[vdW-DF-cx] simple cubic antimony: mean Fermi velocity = 15.88 10⁵ m/s
[r²SCAN] cupric chloride (space group P4/mmm, No. 123): mean Fermi velocity = 4.490 10⁵ m/s
[PBE] PbGe (space group I-4m2): mean Fermi velocity = 11.19 10⁵ m/s
[LDA] TaVN2 (space group P4/mmm, No. 123), at the lattice parameters of TaNbN2: mean Fermi velocity = 4.587 10⁵ m/s
[PBEsol] GaAlNAs (space group R3m, No. 160) (remark: doubtful): mean Fermi velocity = 5.758 10⁵ m/s
[LDA] L10 NiCu (space group P4/mmm, No. 123): mean Fermi velocity = 2.998 10⁵ m/s
[PBE] BiIn (space group P4/mmm, No. 123) (remark: doubtful): mean Fermi velocity = 9.274 10⁵ m/s
[r2SCAN+SOC] TlInNP (space group R3m), at 1.5 GPa (remark: doubtful): mean Fermi velocity = 3.394 10⁵ m/s
[PBE] Mo3Pt (space group Pm-3m, No. 221) (remark: doubtful): mean Fermi velocity = 5.895 10⁵ m/s
[PBEsol] NiAs-type titanium monotelluride (remark: doubtful): mean Fermi velocity = 2.064 10⁵ m/s
[LDA] ZnPbS2 (space group P4mm, No. 99), under 2 GPa pressure: mean Fermi velocity = 5.044 10⁵ m/s
[PBEsol] rock-salt SnAs (space group Fm-3m), +1.2% shear strain between [110] and [001]: mean Fermi velocity = 14.34 10⁵ m/s
[PBE] InGaSb2 (space group Cm) (remark: doubtful): mean Fermi velocity = 8.618 10⁵ m/s
[PBEsol] AgInTe2 (space group R3m) (remark: doubtful): mean Fermi velocity = 3.571 10⁵ m/s
[r2SCAN+D3(BJ)] LiCdAuSn (space group F-43m, No. 216) (remark: doubtful): mean Fermi velocity = 10.98 10⁵ m/s
[PBE+D4] Hg2Cd (space group I4/mmm, No. 139) (remark: doubtful): mean Fermi velocity = 10.27 10⁵ m/s
[PBE] InSbNAs (space group P3m1, No. 156), at the lattice parameters of InGaNAs (remark: doubtful): mean Fermi velocity = 5.343 10⁵ m/s
[PBE] ruthenium aluminide (space group P-6m2, No. 187), at the lattice parameters of RuIr (remark: doubtful): mean Fermi velocity = 4.957 10⁵ m/s
[PBE] LiPSe2 (space group P4/mmm, No. 123): mean Fermi velocity = 4.267 10⁵ m/s, shear modulus (Hill average) = 35.69 GPa, Young's modulus (Hill average) = 89.98 GPa, energy relative to the Cc structure = 189.8 meV/atom, Poisson's ratio (Hill average) = 0.261, longitudinal speed of sound in a polycrystal = 4.978 km/s
[PBEsol] PdInSn (space group Amm2, No. 38): mean Fermi velocity = 8.359 10⁵ m/s
[PBE] NiCu2Ru (space group P4/mmm) (remark: doubtful): mean Fermi velocity = 2.149 10⁵ m/s
[rSCAN] hcp Pt (space group P63/mmc): mean Fermi velocity = 4.073 10⁵ m/s
[revPBE] layered lithium nickelate (space group R-3m, No. 166): mean Fermi velocity = 1.575 10⁵ m/s, spin polarisation near the Fermi level = 100 %, largest spin moment on one atom = 0.800 μB
[PBE] NiAs-type CrSb (space group P63/mmc), at 2.5 GPa (remark: doubtful): mean Fermi velocity = 4.342 10⁵ m/s
[PBE] Nb2CN (space group P3m1, No. 156), uniaxially strained by -2% along [1-100] (remark: doubtful): mean Fermi velocity = 3.298 10⁵ m/s
[WC] CoCu2Ti (space group P4mm, No. 99): mean Fermi velocity = 2.654 10⁵ m/s
[PBE] RuPt2Ni (space group P4/mmm), -3.6% uniaxial strain along [110] (remark: doubtful): mean Fermi velocity = 2.710 10⁵ m/s
[LDA] delta-TaN (space group Fm-3m): mean Fermi velocity = 10.10 10⁵ m/s
[r²SCAN] Cd2Bi (space group P6/mmm, No. 191), at the lattice parameters of In2Bi: mean Fermi velocity = 8.665 10⁵ m/s
[r2SCAN+rVV10] hexagonal close-packed lanthanum (remark: doubtful): mean Fermi velocity = 3.140 10⁵ m/s
[rSCAN] CuAl3 (space group R-3m) (remark: doubtful): mean Fermi velocity = 9.558 10⁵ m/s
[AM05] barium monosilicide (space group Cmcm, No. 63) (remark: doubtful): mean Fermi velocity = 2.704 10⁵ m/s